First-principles data

With r2SCAN, we obtain for Mg5STe4 [R3m] a mean atomic volume of 31.4 Å3/atom.

With PET-OMat-S (machine-learned potential), we obtain for BaMg2O3 [Immm] an isotropic average of the lattice thermal conductivity tensor at 300 K of 7.676 W/m-K and an average lattice thermal conductivity of the isotopically pure crystal at 300 K of 7.802 W/m-K.

With LDA (VWN), we obtain for rhombohedral Cs$_{2}$Na$_{2}$HgSb$_{2}$ [R$\bar{3}$m] a calculated minimum direct band gap of 0.593 eV.

Calculations on InGaAl4P2As4 [Cm] with PET-OMat-S (machine-learned potential) yield a B$_{0}$ of 67 GPa.

Calculations on tetragonal TiHf$_{2}$CN$_{2}$ [I4mm] (using the TiNb$_{2}$CN$_{2}$ cell parameters) with PBEsol yield a phonon contribution to the basal-plane electrical resistivity at 300 K of 16.27 μΩ cm, a phonon-limited resistivity along the c axis at 300 K of 16.99 μΩ cm, an electron-phonon coupling constant λ of 0.556 and an electron MFP at 300 K of 6.385 nm.

With HSE06, we obtain for tetragonal AuInAg$_{2}$ [P4mm] (using the AuInSn$_{2}$ cell parameters) a calculated band gap of 0.00 eV.

Calculations on rhombohedral SrBi$_{2}$TiO$_{6}$ [R3] (at a pressure of 4 GPa) with r2SCAN+D3(BJ) yield a mean atomic volume of 14.0 Å3/atom.

Calculations on hexagonal InZrAg [P6$_{3}$/mmc] with LAK yield an electronic DOS in a window of about ±0.2 eV centered on the Fermi energy of 0.796 states/eV per atom.